Simulation summary

Q: What does DFT-PBEsol give for the (010) face of CsCl₂ (C2/m) (9.4 Å thick film)?
A: The E_surf is 0.22 J/m^2.

Task: estimate the MS-B86bl result for the (001) face of TiPdP (Pnma) (7.3 Å thick film) (remark: doubtful: it includes the strain energy of another functional's geometry).
Answer: E_surf 1.68 J/m^2

Task: estimate the PET-MAD-S 1.6 (machine-learned potential) result for the (110) face of Fr₂Se₃ (Cmc2₁) (13.0 Å thick film).
Answer: E_surf 0.21 J/m^2

Task: estimate the DFT-PBEsol result for the (11-20) surface of CsSrBiBr6 (P312) (7.6 Å film).
Answer: E_surf 0.13 J/m^2

Task: estimate the BEEF-vdW result for the (112̄0) face of V₄ZnAlC₂ (P6̄m2) (7.2 Å thick film) (remark: doubtful: it includes the strain energy of another functional's geometry).
Answer: E_surf 2.79 J/m^2

Q: What does DFT (r2SCAN) give for the (010) face of Cu₂GeS₃ (Imm2) (22.1 Å thick film)?
A: The E_surf is 0.38 J/m^2.

Task: estimate the DFT (r2SCAN) result for the (110) face of TiRuCoGe (F4̄3m) (4.2 Å thick film) (remark: doubtful: it includes the strain energy of another functional's geometry).
Answer: E_surf 1.95 J/m^2

Q: What does r2SCAN+rVV10 give for the (100) surface of Ru3CoAl4 (I4/mmm) (6.2 Å film)?
A: The E_surf is 2.64 J/m^2.

Task: estimate the HISS+SOC result for the (112̄0) face of BaPtGa₂ (R3̄m) (8.6 Å thick film) (remark: doubtful: it includes the strain energy of another functional's geometry).
Answer: E_surf 0.89 J/m^2

Task: estimate the r2SCAN+rVV10 result for the (112̄0) face of Zr₂C (R3̄m) (5.0 Å thick film).
Answer: E_surf 2.72 J/m^2

Task: estimate the PET-OMAD-S (machine-learned potential) result for the (100) face of TiIn₃ (I4/mmm) (6.2 Å thick film).
Answer: E_surf 1.08 J/m^2

Q: What does DFT-PBEsol give for the (101̄0) face of RhAl₂ (P6̄2m) (18.4 Å thick film)?
A: The E_surf is 1.90 J/m^2.

Task: estimate the DFT-PBEsol result for the (010) face of ScCoP (Pnma) (3.7 Å thick film).
Answer: E_surf 2.13 J/m^2

Task: estimate the WC result for the (101) face of Y₄Ag (I4/mmm) (6.9 Å thick film) (remark: doubtful: it includes the strain energy of another functional's geometry).
Answer: E_surf 1.14 J/m^2

Task: estimate the DFT (r2SCAN) result for the (001) face of TaPt (Pmma) (9.9 Å thick film).
Answer: E_surf 2.46 J/m^2

Task: estimate the hybrid DFT (HSE06) result for the (100) face of BaNiRuGe₂ (I4̄m2) (6.1 Å thick film) (remark: doubtful: it includes the strain energy of another functional's geometry).
Answer: E_surf 1.22 J/m^2

Task: estimate the hybrid DFT (HSE06) result for the (001) surface of Sc2ZnN (Cmcm) (6.6 Å film) (remark: doubtful: it includes the strain energy of another functional's geometry).
Answer: E_surf 1.43 J/m^2

Q: What does DFT-PBEsol give for the (101̄0) face of Ag₃AuSe₂ (R32) (8.4 Å thick film)?
A: The E_surf is 0.20 J/m^2.

Task: estimate the DFT-PBEsol result for the (101̄0) face of Pb₄S₂SeTe (R3̄m) (6.2 Å thick film).
Answer: E_surf 0.44 J/m^2

Task: estimate the WC result for the (100) surface of In3Al2P3As2 (Imm2) (8.2 Å film) (remark: doubtful: it includes the strain energy of another functional's geometry).
Answer: E_surf 0.73 J/m^2

Q: What does MACE-MPA-0 (machine-learned potential) give for the (001) face of CaSe₂O₅ (C2/c) (5.4 Å thick film)?
A: The E_surf is 0.23 J/m^2.

Q: What does rev-vdW-DF2 give for the (110) face of Sr₂PtH₆ (Cmce) (10.2 Å thick film) (remark: doubtful: it includes the strain energy of another functional's geometry)?
A: The E_surf is 0.75 J/m^2.

Q: What does DFT-PBEsol give for the (010) face of Hg₃Zn₂Se₂Te₃ (Cm) (4.3 Å thick film)?
A: The E_surf is 0.18 J/m^2.

Task: estimate the r2SCAN+SOC result for the (110) face of Ag₄CuZn₅ (P4/mmm) (8.4 Å thick film) (remark: doubtful: it includes the strain energy of another functional's geometry).
Answer: E_surf 1.07 J/m^2

Q: What does hybrid DFT (HSE06) give for the (110) face of Zr₃Fe (P4/mmm) (6.8 Å thick film) (remark: doubtful: it includes the strain energy of another functional's geometry)?
A: The E_surf is 1.55 J/m^2.

Task: estimate the DFT (LDA) result for the (110) face of full-Heusler ScPd₂Pb (4.7 Å thick film) (remark: doubtful: it includes the strain energy of another functional's geometry).
Answer: E_surf 1.16 J/m^2

Task: estimate the DFT (LDA) result for the (110) face of TaCoAl₂ (P4/mmm) (12.0 Å thick film) (remark: doubtful: it includes the strain energy of another functional's geometry).
Answer: E_surf 2.65 J/m^2

Task: estimate the DFT-PBEsol result for the (010) face of SrYCuS₃ (P2₁/m) (3.9 Å thick film).
Answer: E_surf 0.71 J/m^2

Task: estimate the DFT-PBEsol result for the (0001) surface of hcp Ca (P63/mmc) (16.0 Å film).
Answer: E_surf 0.52 J/m^2

Task: estimate the SevenNet-0 (machine-learned potential) result for the (112̄0) face of CoPdNi₂ (P6̄m2) (5.1 Å thick film).
Answer: E_surf 1.82 J/m^2

Q: What does DFT-PBEsol give for the (100) surface of Au3GaSn (P21/m) (10.9 Å film)?
A: The E_surf is 0.53 J/m^2.

Task: estimate the hybrid DFT (HSE06) result for the (001) face of Pd₈Zn₂As (Immm) (13.2 Å thick film) (remark: doubtful: it includes the strain energy of another functional's geometry).
Answer: E_surf 1.31 J/m^2